Q: What does PBEsol give for lanthanum gallium silicide (La₄Ga₃Si₅) (space group Cm)?
A: The volume is 21.5 Å³/atom.

Q: What does PBEsol give for SnAu₂BaS₂Se₂ (space group C2) (with the lattice vectors of BaAg₂SnS₂Se₂)?
A: The mean nearest-neighbour distance is 2.504 Å and the ⟨dNN⟩ (Au site, 5-fold coordination) is 2.719 Å.

Q: What does PBEsol give for HfIr2In (space group P4/mmm)?
A: The bulk resistivity at room temperature is 8.4 uOhm cm.

Task: estimate the HSE06 result for AgInSn2 (space group Pmm2) (remark: doubtful: it relaxed to a cell whose proportions differ from the given one's by over 8%).
Answer: lowest zone-center optical phonon frequency (negative if imaginary) 39.82 1/cm

Q: What does DD-RSH-CAM give for ordered Hg₀.₅Zn₀.₅Se (space group Pna2₁)?
A: The calculated Eg is 1.34 eV.

Task: estimate the BEEF-vdW result for V₂Hf₂C₃N (space group Pmmm).
Answer: formation energy -0.75 eV atom⁻¹

Q: What does MACE-MPA-0 (machine-learned potential) give for Hg2Zn2S3Te (space group P3m1)?
A: The elastic stiffness constant C44 is 10.15 GPa, the Poisson's ratio (Voigt–Reuss–Hill average) is 0.379, the longitudinal sound speed in the polycrystalline material is 3.110 km/s, the aggregate shear-wave velocity VS is 1.371 km/s and the elastic-constant Debye temperature TD is 156.5 K.

Task: estimate the PET-OMat-S (machine-learned potential) result for Ir3In2Al (space group P4/mmm) (+1.2% biaxial strain in the (001) plane).
Answer: ΔE vs. the undeformed cell 2.772 meV/atom and direction-averaged in-plane stress σip (positive for tension) 2.312 GPa

As measured, LaMg (Pm-3m) has a formation enthalpy of -4.3 kcal/mol (298 K).
Task: estimate the optB88-vdW result for LaMg intermetallic (space group Imma).
Answer: formation energy -0.10 eV atom⁻¹

Q: What does HLE16 give for CdNaPO₄ (space group I-4) (-3% (100) biaxial strain)?
A: The calculated direct band gap is 5.332 eV.

Q: What does r2SCAN give for BiSO (space group I4/mmm)?
A: The calculated direct band gap is 1.172 eV.

Task: estimate the r2SCAN result for iron nickel zinc nitride (FeNi₂ZnN) (space group P4/mmm) (remark: doubtful: two programs disagree under PBEsol).
Answer: lattice parameter c 3.714 Å